DFT results

PbMgLi$_2$ (space group Fm-3m) (r2SCAN-relaxed structure) was studied in HSE06 + Boltzmann transport with a constant mean free path (remark: the same calculation in r2SCAN missed its lab check; the mean Hall coefficient's sign depends on the scattering that is assumed), where its low-field ordinary Hall constant at 295 K (positive if hole-like) equals 0.671 ×10⁻¹⁰ m³/C. Within rev-vdW-DF2//r2SCAN+rVV10, the etch step (*Si)2(*SiH)Si(OH) + HF(g) → (*Si)2SiF(OH) + *SiH2 (HF breaking the Si-Si dimer bond) on OH/H-terminated Si(100)-(2×1), one OH and one H per dimer, with the OH groups all on one side of the row (1.18 nm² supercell) (remark: r2SCAN+rVV10 missed its lab check on barriers; a higher saddle may lie on the way; a lower path may exist) is found to have an energy barrier from the adsorbed state of 1.76 eV, a TS energy relative to separated reactants of 1.06 eV and a reverse reaction barrier of 2.41 eV. an isolated pair of neutral B and Os atoms (lowest electronic state found, the interaction energy over the bare nuclei's repulsion) was studied in scalar-relativistic r2SCAN (remark: not checked against measurements; lacks spin-orbit coupling, which matters here), where its interatomic screening function at 0.7 Å separation equals 0.0242, its interatomic screening function at 0.8 Å separation equals 0.0161, its interatomic screening function at 0.9 Å separation equals 0.0106, its interatomic screening function at 1 Å separation equals 0.00684, its interatomic screening function at 1.1 Å separation equals 0.00404 and its interatomic screening function at 1.2 Å separation equals 0.00211. The etch step (*O)SiF3 + CF2(g) → SiF3-CF2-*O (CF2 inserting into the Si-O back bond; once the site has reacted with 1 HF) on α-quartz SiO2(0001) with 9.7 geminal silanols per nm² (1.44 nm² cell) was studied in HSE06-D3(BJ)//r2SCAN+rVV10 (remark: r2SCAN+rVV10 missed its lab check on barriers; a higher saddle may lie on the way), where its energy barrier from the adsorbed state equals 1.47 eV, its TS energy relative to separated reactants equals 1.11 eV and its reverse reaction barrier equals 1.69 eV. Within r²SCAN, a H-for-C substitution (HC) in 4H-SiC (4H, H_C(k), q = +1, H relaxed off-site) is found to have a H displacement from the ideal lattice site of 0.99 angstrom. Within HSE06 on r2SCAN+rVV10 geometries, lutetium-doped wurtzite AlN (16.7% of cation sites) (+1% biaxially strained (0001) film, disorder represented by a single Al$_{40}$Lu$_8$N$_{48}$ SQS, concerted polarization flip through the flat-layered hexagonal structure) is found to have a calculated bandgap (at the transition state) of 3.34 eV. Within r²SCAN, an O atom (bonded to 3 In and 1 Zn; 3.33 Å from the defect) at an O vacancy holding one H (charge +1; as H on metal; the missing O was bonded to 3 In and 1 Zn; nearest metals Zn at 1.8 Å, In at 2.1 Å, In at 2.5 Å, In at 2.6 Å and Zn at 3.6 Å) in amorphous In-Ga-Zn oxide (In:Ga:Zn = 3:1:2) (remark: such values missed their lab check; a learned potential made the glass; the sign means little, as η is near 1) is found to have an oxygen-17 quadrupolar coupling C_Q of 1.43 MHz and a quadrupolar asymmetry of 0.92. Within r2SCAN+rVV10//rev-vdW-DF2, the reaction Ru(Cp)* → Ru(cyclo[CCHCHCHCH])* + H* on Ru(0001) precovered with 3.9 CN per nm² (supercell area of 1.02 nm²) (remark: the same calculation in rev-vdW-DF2 missed its lab check on clean surfaces' barriers) is found to have an activation barrier relative to the adsorbed reactant of 1.05 eV and an activation energy of the reverse reaction from the separately adsorbed products of 0.96 eV. Within ωB97M-V//ωB97X-D3(BJ), gaseous PdOF⁻ (anion of: fluorooxopalladium) is found to have a multiplicity of the most stable spin state of 3. a free-standing (001) film of 8 cation layers cut from monoclinic (P21/c) Hf0.5Zr0.5O2 (Hf and Zr in alternate planes, with 2 H2O taken up on each face per 27 Å² cell) was studied in HSE06 on r2SCAN+rVV10 geometries (remark: not checked against measurements), where its energy with respect to the bulk monoclinic (P21/c) phase and isolated H$_2$O at 0 K equals 5.0 meV per cation and its bulk energy of the parent phase with respect to monoclinic P21/c bulk equals 0.1 meV per cation. the reaction Mo(C2H5)Cp2Cl* → MoCp2Cl* + C2H5* on Mo(110) was studied in harmonic transition-state theory on RPBE//rev-vdW-DF2 (remark: a lower path, on which other bonds change too, may exist), where its log10 of the forward rate constant in s⁻¹ at 200 °C equals 3.9, its log10 of the forward rate constant in s⁻¹ at 300 °C equals 5.5, its log10 of the forward rate constant in s⁻¹ at 400 °C equals 6.6 and its 300 °C reverse rate constant per site at unit coverages, log10(k/s⁻¹) equals -0.1. Within r²SCAN, an O atom (bonded to 3 In; 2.79 Å from the defect) at an O vacancy holding one H (charge +1; as H on metal; the missing O was bonded to 1 In, 1 Ga and 1 Zn; nearest metals Zn at 1.9 Å, In at 2.1 Å, Ga at 2.7 Å, Zn at 3.4 Å and Zn at 3.4 Å) in InGaZnO$_4$ (amorphous, low density, 5.53 g/cm³) (remark: such values missed their lab check; a learned potential made the glass; includes a lasting rearrangement of the glass) is found to have an oxygen-17 quadrupolar coupling C_Q of 3.20 MHz and a quadrupolar asymmetry of 0.80. Within transition-state theory on PBEsol with r2SCAN+rVV10's prefactor, a single molybdenum adatom on Ta(110) whose surface layer is a quarter Ag (remark: not checked against measurements; the added element's arrangement is assumed; the prefactor is assumed, and may be tenfold off) is found to have a k$_{ex}$ per path, adatom ↔ surface atom (T = 25 °C) of 5.5 s⁻¹, a k$_{ex}$ per path, adatom ↔ surface atom (T = 100 °C) of 1500 s⁻¹, a k$_{ex}$ per path, adatom ↔ surface atom (T = 250 °C) of 870000 s⁻¹ and a k$_{ex}$ per path, adatom ↔ surface atom (T = 400 °C) of 3e+07 s⁻¹. Within LAK, LiB (space group P6$_3$/mmc) (remark: not checked against measurements; the lattice has imaginary phonons at 295 K in one or more functionals) is found to have an areal ballistic conductance for transport normal to the (0001) plane of 0.764 ×10¹⁵ S/m², an areal ballistic conductance for transport normal to the (10-10) plane of 0.197 ×10¹⁵ S/m², an areal ballistic conductance for transport normal to the (11-20) plane of 0.201 ×10¹⁵ S/m², an areal ballistic conductance for transport normal to the (10-11) plane of 0.576 ×10¹⁵ S/m² and a mean ballistic G/A, averaged over all planes of 0.426 ×10¹⁵ S/m². Within r2SCAN-D4//ωB97X-D3(BJ), the gas-phase ion-pair formation e⁻ + WSF4 → WF4⁺ + S⁻ + e⁻ (remark: not checked against measurements) is found to have a thermochemical threshold at 0 K of 11.89 eV. the reaction TiBr4(g) + 7/2 [AlI3]2(g) + 13/2 H2(g) → Al3Ti(s) + 4 AlBrI2(g) + 13 HI(g) was studied in RPBE//rev-vdW-DF2 (remark: this method missed its lab check, putting depositions too far uphill), where its electronic energy of reaction equals 13.14 eV, its free energy change of the reaction at 200 °C, 1 bar of each gas equals 8.03 eV, its free energy change of the reaction at 300 °C, 1 bar of each gas equals 7.09 eV and its free energy change of the reaction at 400 °C, 1 bar of each gas equals 6.17 eV. Within r2SCAN+rVV10, the band of the bend of OH bonded to Hf (mixed with the bend of OH bonded to two Hf; the lower in wavenumber of 2 such; one mode per cell) at the reacting site after the step O-H* + HfI4 → O-HfI3* + HI on hydroxylated monoclinic HfO2(-111), with 2.3 terminal OH and 2.3 bridging OH per nm² (1.3 nm² cell) (remark: the product may have lower forms) is found to have a band composition (share of the assigned motion) of 63 %. Within BEEF-vdW on rescaled rev-vdW-DF2 geometries, Mg substituting for one Pd atom in the first layer of the Pd(111) surface (remark: the same calculation in rev-vdW-DF2 missed its lab check on pure metals) is found to have a formation energy of substitutional Mg on the Pd site (referenced to the elemental solids) of -2.10 eV and a ΔE$_{seg}$ (this site minus the equivalent site at 4.5 Å depth) of 0.08 eV. Within r2SCAN+rVV10//rev-vdW-DF2, BH$_2$N(C(CH$_3$)(NCH(CH$_3$)$_2$))(CH(CH$_3$)$_2$)/Co(0001) (remark: the same calculation in rev-vdW-DF2 missed its lab check) is found to have an E$_{ad}$ (negative = bound) of -2.66 eV and a formation energy relative to BH$_3$(g), NH$_3$(g), CH$_4$(g) and H$_2$(g) of 3.54 eV. Within rev-vdW-DF2, the reaction CH2CH* → C2H2* + H* on Ir(211) (remark: not checked against measurements) is found to have a Δ$_r$E for separately adsorbed species of -0.43 eV. Within r2SCAN + T-matrix and Boltzmann transport, interstitial Ni (Ni$_\text{i}$) in 2H-AlN (neutral defects, 1 × 10²⁰ cm⁻³, directionally averaged) (remark: this method missed its lab check) is found to have a phonon thermal conductivity at 300 K including only the defect's force-constant perturbation and not its mass of 217 W/(m K). the dissociation of the gas-phase dimer (AlBr$_3$)2 into two AlBr$_3$ monomers was studied in CCSD(T)//ωB97X-D3(BJ) (remark: not checked against measurements), where its BDE at 0 K equals 1.17 eV. a 3-layer stack of MoSi2N4 in AbBcBbA BcCaCcB CaAbAaC stacking (sites labeled bottom to top, uppercase for anions and lowercase for cations) was studied in optB86b-vdW (remark: not checked against measurements), where its site-averaged electrostatic potential difference φ_2 − φ_1 (layers indexed bottom to top) equals 138.0 mV and its site-averaged electrostatic potential difference φ_3 − φ_2 (layers indexed bottom to top) equals 133.4 mV. threefold-coordinated Ge atom bonded to two Ge and one O, close to the Al$_2$O$_3$/Ge(001) interface (0.3 Å into the Ge from interface 2, the lower (001) face of Ge against Al2O3, total charge 0, reaction: Ge-H → bare Ge + H in a nearby bond) was studied in RPBE + transition-state theory with a kT/h prefactor (remark: one path at one site in one model; not checked against measurements), where its log10 of the ZPE-corrected forward rate constant in s⁻¹ at 125 °C equals -4.4, its log10 of the ZPE-corrected forward rate constant in s⁻¹ at 400 °C equals 2.9, its decadic logarithm of the ZPVE-corrected rate constant of the reverse reaction in s⁻¹ at 125 °C equals 9.0 and its decadic logarithm of the ZPVE-corrected rate constant of the reverse reaction in s⁻¹ at 400 °C equals 10.9.